According to G0W0@r2SCAN, Sn3GeO8 [#71] has a theoretical difference between the direct and fundamental G0W0 band gaps without excitonic effects of 0.00 eV. According to G0W0@r2SCAN, scheelite hafnium germanate has a theoretical difference between the direct and fundamental G0W0 band gaps without excitonic effects of 0.12 eV.